Computed values

At the HSE06 hybrid DFT level, the Ir(i) defect in alpha-Al2O3 (charge 0, spin 1/2, about C1 symmetry, nucleus: Al with 5 O at 1.80 to 2.02 Å, 2.4 Å from the atom with the most spin) (remark: this charge is never the stable one; the isotropic part lacks core polarization) shows an aluminum-27 A-tensor principal value closest to zero of -20.3 MHz, an intermediate-magnitude principal value of the ²⁷Al hyperfine tensor of -21.2 MHz and a largest-magnitude principal value of the ²⁷Al hyperfine tensor of -22.3 MHz.
According to HSE06 hybrid DFT, C on N's site next to O on N's site in wurtzite AlN (space group P63mc) (charge +1, spin 1/2, about C1 symmetry, nucleus: Al with 3 N at 1.87 to 1.91 Å and 1 C at 1.95 Å, 1.95 Å from the atom with the most spin) (remark: the isotropic part lacks core polarization) has an aluminum-27 A-tensor principal value closest to zero of -6.95 MHz, an intermediate-magnitude principal value of the ²⁷Al hyperfine tensor of -8.30 MHz and a largest-magnitude principal value of the ²⁷Al hyperfine tensor of 14.4 MHz.